CuPd₃ (P6₃/mmc), (0001) surface, d_slab = 8.9 Å by r2SCAN -> surface energy γ 1.47 J m⁻²
O₄PdPtRb₂ (Amm2), (010) surface, d_slab = 12.1 Å by r2SCAN -> surface energy γ 0.21 J m⁻²
Mg₂Pt (I4/mcm), (101) surface, d_slab = 14.7 Å by PBEsol -> surface energy γ 1.26 J m⁻²
AlGa₂Zr (I4̄m2), (100) surface, d_slab = 3.9 Å by r2SCAN -> surface energy γ 1.66 J m⁻²
CrMnTiV (F4̄3m), (110) surface, d_slab = 4.1 Å by LDA (remark: doubtful: it includes the strain energy of another functional's geometry) -> surface energy γ 2.91 J m⁻²
Y2Pd2In (P4/mbm), (100) surface, 11.5 Å film by HISS (remark: doubtful: it includes the strain energy of another functional's geometry) -> surface energy γ 1.39 J m⁻²
MoTaW₂ (P4mm), (110) surface, d_slab = 6.7 Å by HSE12s (remark: doubtful: it includes the strain energy of another functional's geometry) -> surface energy γ 3.65 J m⁻²
AsF₆K (C2/m), (010) surface, d_slab = 11.5 Å by MACE-MPA-0+D3(BJ) (machine-learned potential) -> surface energy γ 0.20 J m⁻²
Co₃Pd (I4/mmm), (100) surface, d_slab = 7.2 Å by TM (remark: doubtful: it includes the strain energy of another functional's geometry) -> surface energy γ 2.62 J m⁻²
Te (Pm3̄m), (001) surface, d_slab = 13.0 Å by PBEsol -> surface energy γ 0.23 J m⁻²
BaCu₂Mg (R3̄m), (112̄0) surface, d_slab = 9.0 Å by HSE12s (remark: doubtful: it includes the strain energy of another functional's geometry) -> surface energy γ 0.63 J m⁻²
As₂GaIn₂Sb (P3̄m1), (101̄0) surface, d_slab = 3.4 Å by PBEsol -> surface energy γ 0.72 J m⁻²
zincblende BP (F4̄3m), (110) surface, d_slab = 14.4 Å by PET-MAD-S 1.6 (machine-learned potential) -> surface energy γ 2.13 J m⁻²
Ga₂MoTi₃ (P4/mmm), (110) surface, d_slab = 11.3 Å by HSE06 (remark: doubtful: it includes the strain energy of another functional's geometry) -> surface energy γ 2.06 J m⁻²
Rh₂Ta (Cmcm), (001) surface, d_slab = 7.8 Å by PET-MAD-S 1.6 (machine-learned potential) -> surface energy γ 2.65 J m⁻²
Nb₈Pd (Fmmm), (001) surface, d_slab = 6.9 Å by r2SCAN -> surface energy γ 2.60 J m⁻²